Compound & Symmetry & System & Method & Remark & Result \\
\hline
MoSSe & - & nanosheet, strained +3% along both in-plane axes & PET-OMat-S (machine-learned potential) & - & total energy per atom referenced to zero strain 23.66 meV atom⁻¹; average in-plane stress (tensile positive) 3.924 N/m \\
Cs$_4$LiFeBr$_8$ & P4/mmm & +4.5% (001) biaxial strain & PET-OMat-S (machine-learned potential) & - & total energy per atom referenced to zero strain 7.071 meV atom⁻¹; average in-plane stress (σ$_{xx}$ + σ$_{yy}$)/2 (tensile > 0) 0.487 GPa \\
fluorite-type cobalt disilicide & - & uniaxial strain ∥ [111]: -3%, transverse dimensions constant & DFT-PBEsol & doubtful & total energy per atom referenced to zero strain 12.74 meV atom⁻¹ \\
Co$_4$Hf$_4$Ge$_7$ & I4/mmm & -0.5% (001) biaxial strain & DFT-PBE & - & total energy per atom referenced to zero strain 0.872 meV atom⁻¹; average in-plane stress (σ$_{xx}$ + σ$_{yy}$)/2 (tensile > 0) -1.852 GPa \\
SnGeO$_2$ & P4/nmm & (001) in-plane biaxial strain of +1.6%, no out-of-plane cell relaxation & DFT (LDA) & - & total energy per atom referenced to zero strain 5.222 meV atom⁻¹; average in-plane stress (σ$_{xx}$ + σ$_{yy}$)/2 (tensile > 0) 3.636 GPa \\
In$_2$Ga$_2$SeTe$_3$ & Fmm2 & -1.5% (100) biaxial strain & DFT-r2SCAN & - & total energy per atom referenced to zero strain 1.862 meV atom⁻¹; average in-plane stress (σ$_{xx}$ + σ$_{yy}$)/2 (tensile > 0) -0.619 GPa \\
PbZnTe$_2$ & - & nanosheet, strained +1% along both in-plane axes & DFT-PBE & - & total energy per atom referenced to zero strain 1.451 meV atom⁻¹; average in-plane stress (tensile positive) 0.590 N/m \\
Al$_2$InGa$_3$Sb$_6$ & P31m & (0001) in-plane biaxial strain of +2.4%, no out-of-plane cell relaxation & MACE-MPA-0 (machine-learned potential) & - & total energy per atom referenced to zero strain 12.34 meV atom⁻¹; average in-plane stress (σ$_{xx}$ + σ$_{yy}$)/2 (tensile > 0) 2.532 GPa \\
InGaO$_3$ & R$\bar{3}$ & uniaxial strain ∥ [11$\bar{2}$0]: -4.5%, transverse dimensions constant & DFT-PBE & - & total energy per atom referenced to zero strain 23.80 meV atom⁻¹; uniaxial tensile stress (negative in compression) -14.53 GPa \\
T′-phase lanthanum cuprate & - & uniaxial strain ∥ [100]: +1.5%, transverse dimensions constant & PBE+D3 & - & total energy per atom referenced to zero strain 2.269 meV atom⁻¹; uniaxial tensile stress (negative in compression) 3.232 GPa \\
AlN & F-43m & +2.4% uniaxial strain along [111], other dimensions held & DFT-PBEsol & - & total energy per atom referenced to zero strain 7.991 meV atom⁻¹; uniaxial tensile stress (negative in compression) 10.21 GPa \\
C (carbon) & - & nanosheet, uniaxial strain ε$_{yy}$ = +2%, y in-plane and ⊥ shortest lattice vector & GFN1-xTB (tight binding) & - & total energy per atom referenced to zero strain 11.00 meV atom⁻¹; in-plane uniaxial stress (+ tensile, − compressive) 6.689 N/m \\
MnZnOS & P3m1 & uniaxial strain ∥ [0001]: -2.25%, transverse dimensions constant & SevenNet-l3i5 (machine-learned potential) & - & total energy per atom referenced to zero strain 2.426 meV atom⁻¹; uniaxial tensile stress (negative in compression) -2.029 GPa \\
SrFeCO2 & P4/mmm & +2.4% biaxial strain in the (100) plane, other dimensions held & DFT-PBEsol & doubtful & total energy per atom referenced to zero strain 13.49 meV atom⁻¹ \\
3C-SiC & F-43m & +2.4% uniaxial strain along [110] & non-SCC DFTB (tight binding) & - & total energy per atom referenced to zero strain 7.598 meV atom⁻¹; uniaxial tensile stress (negative in compression) 9.184 GPa \\
HfO$_2$ (hafnia) & - & nanosheet, strained -1.2% along both in-plane axes & DFT-PBEsol & - & total energy per atom referenced to zero strain 5.738 meV atom⁻¹; average in-plane stress (tensile positive) -2.608 N/m \\
Zn$_2$SnGeO$_6$ & R3 & uniaxial strain ∥ [0001]: +3%, transverse dimensions constant & rigid-ion Morse (force field) & - & total energy per atom referenced to zero strain 10.11 meV atom⁻¹; uniaxial tensile stress (negative in compression) 10.37 GPa \\
LaAgSb$_2$ & P4/nmm & +2.4% (100) biaxial strain & DFT-r2SCAN & doubtful & total energy per atom referenced to zero strain 10.24 meV atom⁻¹ \\
Ti$_2$CSi & Pmm2 & +0.8% (001) biaxial strain & MACE-MPA-0 (machine-learned potential) & - & total energy per atom referenced to zero strain 1.112 meV atom⁻¹; average in-plane stress (σ$_{xx}$ + σ$_{yy}$)/2 (tensile > 0) 1.636 GPa \\
LiAuSb & F-43m & +3% uniaxial strain along [110] & PET-MAD-S 1.6 (machine-learned potential) & - & total energy per atom referenced to zero strain 1.414 meV atom⁻¹; uniaxial tensile stress (negative in compression) 0.751 GPa \\
SnSi$_7$C$_8$ & P3m1 & -3% strain applied along the [0001] axis & DFT-PBEsol & - & total energy per atom referenced to zero strain 15.98 meV atom⁻¹; uniaxial tensile stress (negative in compression) -15.63 GPa \\
half-Heusler yttrium platinum bismuthide & - & +2% strain applied along the [111] axis & PET-MAD-S 1.6+D3(BJ) (machine-learned potential) & - & total energy per atom referenced to zero strain 2.909 meV atom⁻¹; uniaxial tensile stress (negative in compression) 1.880 GPa \\
In$_2$GaAsSb$_2$ & P3m1 & +2% strain applied along the [1$\bar{1}$00] axis & DFT-PBE & - & total energy per atom referenced to zero strain 2.097 meV atom⁻¹; uniaxial tensile stress (negative in compression) 1.147 GPa \\
Nd$_2$BiO$_2$ & I4/mmm & +2% (001) biaxial strain & SevenNet-l3i5 (machine-learned potential) & - & total energy per atom referenced to zero strain 8.636 meV atom⁻¹; average in-plane stress (σ$_{xx}$ + σ$_{yy}$)/2 (tensile > 0) 2.949 GPa \\